Simulation summary

[r2SCAN meta-GGA] Cd2Mg2STe3 in P3m1: softest optical mode frequency at q = 0 (negative if unstable) = 24.64 1/cm
[DFT (PBEsol)] GaAlSSe2 in Cc, No. 9, -4.5% equibiaxial strain in (001): softest optical mode frequency at q = 0 (negative if unstable) = 59.95 1/cm
[PET-OMat-S (machine-learned potential)] Y3Ru2Pt in P4/mmm: softest optical mode frequency at q = 0 (negative if unstable) = 61.79 1/cm
[r2SCAN+D3(BJ)] Zr2Sn2PtS10 in P-3m1, No. 164: softest optical mode frequency at q = 0 (negative if unstable) = 15.58 1/cm
[DFT (PBEsol)] AgCu2PS4 in Pmn2_1, No. 31, uniaxial strain ∥ [010]: +2.4%: softest optical mode frequency at q = 0 (negative if unstable) = 43.81 1/cm
[DFT (PBEsol)] enargite-type Cu3PS4, -1.5% equibiaxial strain in (010): softest optical mode frequency at q = 0 (negative if unstable) = 65.46 1/cm
[PET-MAD-S 1.6 (machine-learned potential)] CsNaCdS2 in P3m1: softest optical mode frequency at q = 0 (negative if unstable) = 55.85 1/cm, average lattice thermal conductivity at 300 K = 1.609 W m⁻¹ K⁻¹, phonon thermal conductivity perpendicular to the c-axis at 300 K = 1.618 W m⁻¹ K⁻¹, c-axis κ_lat at 300 K = 1.591 W m⁻¹ K⁻¹, mean κ_lat of the monoisotopic crystal at T = 300 K = 1.613 W m⁻¹ K⁻¹
[SevenNet-l3i5 (machine-learned potential)] LuPd2Ga2 in I4/mmm, No. 139: softest optical mode frequency at q = 0 (negative if unstable) = 65.43 1/cm
[r2SCAN meta-GGA] Sc2AlN3 in Immm, No. 71, under 2.5 GPa pressure: softest optical mode frequency at q = 0 (negative if unstable) = 70.64 1/cm
[DFT (PBEsol)] ordered Ga0.5Al0.5P0.25As0.75 in Fmm2, No. 42, -1.5% equibiaxial strain in (001): softest optical mode frequency at q = 0 (negative if unstable) = 83.88 1/cm, average electronic part of the relative permittivity = 10.77, mean long-wavelength refractive index = 3.282
[DFT (PBEsol)] MgHfN2 in I-42d: softest optical mode frequency at q = 0 (negative if unstable) = 157.2 1/cm, average electronic part of the relative permittivity = 5.835, mean long-wavelength refractive index = 2.416, ne − no = 0.103
[DFT (PBEsol)] NbNi5 in F-43m, No. 216, under 6 GPa pressure: softest optical mode frequency at q = 0 (negative if unstable) = 99.73 1/cm
[r2SCAN meta-GGA] LuTaSe4 in P2/c, No. 13: softest optical mode frequency at q = 0 (negative if unstable) = 51.68 1/cm
[vdW-DF3-opt2] MgZnI2 in P63/mmc: softest optical mode frequency at q = 0 (negative if unstable) = -28.99 1/cm
[DFT (PBEsol)] Cs3BO3 in P6_3/m, No. 176: softest optical mode frequency at q = 0 (negative if unstable) = 30.04 1/cm
[r2SCAN meta-GGA] ordered In0.4Ga0.2Al0.4N in R3m, No. 160, under uniaxial strain of +2% in the [1-100] direction, other dimensions fixed: softest optical mode frequency at q = 0 (negative if unstable) = 63.86 1/cm